## atomic N adsorbed on bare Si0.5Ge0.5(100), with buckled dimers (p(2×2)), at an adsorbate coverage of 0.82 per square nanometre
rev-vdW-DF2//r2SCAN+rVV10 results
remark: the same calculation in r2SCAN+rVV10 missed its lab check; the gap nearly closes, so it's sensitive to the cell and method; one random arrangement of the alloy; a bond of the surface opens
adsorption energy, defined as E(adsorbate/surface) − E(surface) − E(free adsorbate): -5.33 eV
binding energy relative to ½ N₂ (negative = more stable than ½ N₂): -0.18 eV

## gas-phase dissociation RhCp(CO)(SMe2) → RhCp(CO) + Me2S
B2GP-PLYP-D3(BJ)//ωB97X-D3(BJ) results
remark: not checked against measurements; a ground state's spin is unsure
ΔE_diss(0 K): 1.98 eV

## amorphous oxide of Ga and Zn in the atomic ratio 1:1, O atom (neighbours Ga at 1.92 Å (which has 3 O), Zn at 1.97 Å (4 O), Zn at 2.04 Å (4 O), Zn at 2.08 Å (4 O); 3.25 Å from the defect) at an O vacancy holding one H (charge 0; as H on metal; the missing O was bonded to 2 Ga and 2 Zn; nearest metals Ga at 1.8 Å, Ga at 1.8 Å, Zn at 2.3 Å, Zn at 2.3 Å and Zn at 3.5 Å)
LAK on r2SCAN geometries results
remark: a learned potential made the glass; this form is never the stable one in HSE06
s-orbital spin population in the atom's PAW sphere: 0.011 electrons
p component of the local spin magnetization in the PAW sphere: 0.072 electrons

## AlB2-type TaB₂ (P6/mmm), (101̄0)-oriented single crystal, current in the (101̄0) plane at 90° to [1̄21̄0], completely diffuse boundary scattering at the surfaces
r2SCAN + a Boltzmann size-effect model results
remark: not checked against measurements; its bulk resistivity comes from a calculation that missed its lab check
thin-film resistivity at 295 K and 5 nm thickness: 16.8 μΩ cm
thin-film resistivity at 295 K and 10 nm thickness: 13.8 μΩ cm
thin-film resistivity at 295 K and 20 nm thickness: 12.4 μΩ cm

## diamond cubic Si, Ge hopping between interstitial positions, path: the lowest for long-range travel, charge 0
r2SCAN results
remark: a rival form or path lies close; this method missed its lab check
migration volume ΔVm = ∂Em/∂P: 2.0 Å³
biaxial strain sensitivity of the activation energy for migration, (001) plane, tension positive, signed minimum over orientations: -60 meV/%
dE_m/dε for in-plane biaxial strain, (001) plane (ε > 0 in tension, max. over orientations): 40 meV/%
lower limit over orientations of the slope of hopping barrier versus tensile strain, uniaxial loading along [110]: -64 meV/%
maximum strain derivative of the migration barrier over orientations, uniaxial stress along [110] (tensile strain positive): 28 meV/%

## low quartz (SiO₂), As–F defect pair (As_Si–Fᵢ), charge 0, atom: As with 4 O at 1.71 to 1.76 Å and 1 F at 1.77 Å, part of the defect
r2SCAN results
net Bader charge on As in the ground state: 2.88 e

## amorphous SiO2 between Pt(111) electrodes, O atom (bonded to 2 Si at 1.62 to 1.64 Å with an angle of 132°; 3.7 Å into the amorphous SiO2 from the electrode's outer plane) in a stack
r2SCAN ΔSCF results
remark: atoms' shifts narrowly missed their lab check; one small model of the interface; the stack has a lower, rebuilt form; the oxide's binding energies are probably too high
O 1s core-electron binding energy (CEBE) from the Fermi level, with one-line calibration to experiment: 531.67 eV

## gas-phase reaction GaF3 + H2S → GaF2(SH) + HF
transition-state theory on r2SCAN-D4//PBE0-D3(BJ) results
remark: not checked against measurements; the saddle lies below the separated products; the reactants first form a complex; the barrier from the reactants' complex may be much higher
log10 of the reaction frequency per molecule (s⁻¹) in 100 Pa of co-reactant at 400 °C: 6.6

## ScAl₃ (Pm3̄m), free-standing (100) nanofilm (thickness 0.61 nm), thickness 3 atomic layers, two Al-terminated surfaces, plus an ordered top-side F adlayer, areal density 6 at./nm²
RPBE on rescaled r2SCAN geometries results
DOS at EF per conductor atom: 0.498 states/(eV atom)

## reaction Ir(acac)3(g) + 9/2 CH3CH(CH3)OH(g) → Ir(s) + 9/2 CH3C(CH3)O(g) + 6 CH3CHO(g) + 3/2 C2H4(g), acac: acetylacetonate
optB88-vdW//rev-vdW-DF2 results
remark: this method missed its lab check, putting depositions too far uphill
reaction energy without zero-point or thermal corrections: 4.83 eV
free energy change of the reaction at 200 °C, 1 bar of each gas: -1.92 eV
free energy change of the reaction at 300 °C, 1 bar of each gas: -3.14 eV
free energy change of the reaction at 400 °C, 1 bar of each gas: -4.36 eV

## freestanding ZrO₂ membrane with (112) faces and 8 cation layers, derived from the tetragonal P42/nmc polymorph, orientation given for a 3.6 × 3.6 × 5.2 Å bulk cell, each surface with 3 NH in place of 3 O per 37 Å²
r2SCAN+rVV10 results
remark: not checked against measurements
mean bond length of N bound to 4 cations (inside the film): 2.17 Å
mean Bader charge of N bound to 4 cations (inside the film): -1.68 e

## aqueous cleavage of the Si-O bond of C8H24O4Si4 (SMILES C[Si]1(C)O[Si](C)(C)O[Si:1](C)(C)[O:2][Si](C)(C)O1, between its mapped atoms) by acid hydrolysis with H3O⁺, 3 additional explicit water molecules, 1 M etchant, associative mechanism
r2SCAN-D4/SMD//B3LYP-D4 results
remark: this method missed its lab check; the change with temperature is unreliable; probably too high, as the hydronium must stay beside the bond
log10 of the Eyring rate constant per bond (s⁻¹) at 80 °C and 1 M etchant: -3.6
log10 of the Eyring rate constant per bond (s⁻¹) at 160 °C and 1 M etchant: -2.6

## the gas-phase ion-pair formation e⁻ + BH(PH3) → BH⁻ + PH3⁺ + e⁻
ωB97M-V//ωB97X-D3(BJ) results
remark: not checked against measurements
0 K thermochemical limit for the reaction: 10.43 eV

## SiCl₄ on clean GaAs(110), 0.74 intact molecules per nm²
r2SCAN+rVV10 results
remark: at best metastable, as a reacted form is lower in r2SCAN+rVV10
E_def(surface): 0.01 eV
E_def(adsorbate): 0.01 eV
adsorbate-surface interaction energy relative to the deformed fragments: -0.49 eV
nonlocal correlation contribution to the adsorption energy (dispersion): -0.32 eV
ΔZPE of adsorption: 0.01 eV
largest harmonic wavenumber of the adsorbed species: 619 1/cm

## HBr + Ga(OH)₂(SbH₂)(H₂O) → GaBr(OH)₂(H₂O) + SbH₃ (in water), pure water as a continuum only, non-dissociated solutes at 1 mol/L
r2SCAN-D4/SMD//B3LYP-D4 results
remark: checked against only a few measurements
Gibbs free energy of reaction at 25 °C: -71.7 kJ mol⁻¹

## gas-phase reaction CH3CH2OH + Si(CH3)(OSiH3)3 → CH4 + Si(OSiH3)3(OCH2CH3), second reactant: a molecular model of a methyl; surface modeled: a low-k organosilicate
transition-state theory with Eckart tunneling on PW6B95-D3(BJ)//ωB97X-D3(BJ) results
remark: not checked against measurements
base-10 logarithm of the limiting high-pressure rate constant k∞ in cm³ molecule⁻¹ s⁻¹ at 100 °C: -38.8
base-10 logarithm of the limiting high-pressure rate constant k∞ in cm³ molecule⁻¹ s⁻¹ at 200 °C: -34.0
base-10 logarithm of the limiting high-pressure rate constant k∞ in cm³ molecule⁻¹ s⁻¹ at 300 °C: -30.9
base-10 logarithm of the limiting high-pressure rate constant k∞ in cm³ molecule⁻¹ s⁻¹ at 400 °C: -28.6